DFT results

CsKH2I4 (I422); DFT (LDA); hole mass (harmonic mean over directions) 0.731 m_e; shear modulus (Hill average) 4.19 GPa; Young's modulus (Hill average) 11.40 GPa; elastic constant C11 21.26 GPa; elastic constant C12 17.38 GPa
As4HgMgSn2 (I-4); hybrid DFT (HSE06); hole mass (harmonic mean over directions) 0.094 m_e; energy of mixing from HgSnAs2 and MgSnAs2 in the I-42d structure 0.770 meV/atom
AgNaRb2Se4Ti (C222); DFT-PBEsol; hole mass (harmonic mean over directions) 0.868 m_e; shear modulus (Hill average) 9.24 GPa; Young's modulus (Hill average) 23.83 GPa; highest zone-centre vibration of the computed cell 330.7 cm⁻¹; Poisson's ratio (Hill average) 0.290; longitudinal speed of sound in a polycrystal 2.781 km/s
Ge5HfN8 (F-43m); DFT-PBEsol; hole mass (harmonic mean over directions) 0.795 m_e; shear modulus (Hill average) 113.8 GPa; Young's modulus (Hill average) 291.8 GPa; highest zone-centre vibration of the computed cell 921.4 cm⁻¹; energy of mixing from Ge3N4 and Hf3N4 in the Fd-3m structure 92.56 meV/atom; Poisson's ratio (Hill average) 0.282
AlLuMgO4 (Imma); DFT (r2SCAN) (remark: doubtful); hole mass (harmonic mean over directions) 1.906 m_e
Ag2I4Mg (P-42m); DFT-PBEsol; hole mass (harmonic mean over directions) 0.587 m_e; shear modulus (Hill average) 5.89 GPa; Young's modulus (Hill average) 15.74 GPa; elastic constant C11 21.39 GPa; elastic constant C12 12.54 GPa
Cl6Cs2GeZn (Fm-3m); PBEsol+D3(BJ); hole mass (harmonic mean over directions) 0.589 m_e
LiRhS2 (P-3m1); DFT-PBEsol; hole mass (harmonic mean over directions) 1.148 m_e; shear modulus (Hill average) 41.09 GPa; Young's modulus (Hill average) 104.3 GPa; elastic constant C11 176.4 GPa; elastic constant C12 62.73 GPa